Computed values

compound; case; method; remark; result
non-crystalline In-Zn oxide of metal composition In:Zn = 1:5; "O atom (bonded to 4 Zn; 3.21 Å from the defect) at interstitial H (charge +1; as a hydroxyl; nearest metals Zn at 2.4 Å, Zn at 2.5 Å, Zn at 2.5 Å, Zn at 2.6 Å and Zn at 2.6 Å)"; HSE06 on r2SCAN geometries; "such values missed their lab check; a learned potential made the glass; includes a lasting rearrangement of the glass; the sign means little, as η is near 1"; ¹⁷O C_Q 2.54 MHz
H abstraction, Mo((CH3)3CN)2(N(CH3)2)2(ads) → Mo((CH3)3CN)2(CH3NCH2)(N(CH3)2)(ads) + H(ads), on Mo(110) with 14.3 Si atoms/nm² preadsorbed; 1.75 nm² cell; RPBE//rev-vdW-DF2; "the surface itself rearranges; an adsorbed state may be short-lived"; reverse barrier height, Eb,rev, from products at infinite separation on the surface 1.58 eV
4H-SiC; boron-on-carbon substitution adjacent to hydrogen in an interstitial position, on the quasi-cubic site of C, net spin 1 μB at charge -1 and 0 μB at charge -2; HISS; "one charge is never the lowest (negative U); the pair isn't bound at some charges; one vibration describes it poorly; from an extrapolated curve; such values missed their lab check"; Huang–Rhys factor in charge state -2, starting from the geometry of charge state -1 18
amorphous HfO2 with a surface OH density of 6.7 nm⁻²; Cl atom (bonded to Hf of the surface) of reacted GeCl4 (split into Cl3Ge (on O) and Cl (on Hf)), coverage 0.84 per nm²; HSE06 ΔSCF on r2SCAN+rVV10 geometries; "not checked against measurements; one small patch, and a learned potential made the glass; other products may be lower"; Cl 2p3/2 core-level shift (CLS) from the line of Cl bound to Ge in gas-phase GeCl4 -3.73 eV